orthorhombic AuAgSn₄ (space group Imma) | GGA-PBEsol | density of states within about 0.4 eV of the Fermi level 0.431 states/eV per atom
CaIn5O8 (space group F-43m), at 10 GPa | MS-B86bl | density of states within about 0.4 eV of the Fermi level 0.081 states/eV per atom